Simulation summary

When NiS4 (space group P-1, No. 2) is calculated with r²SCAN+rVV10, the total magnetic moment per atom is 0.00 Bohr magnetons per atom.
We ran GGA-PBE on NaCl-type HgSe and found that its total magnetic moment per atom is 0.00 Bohr magnetons per atom.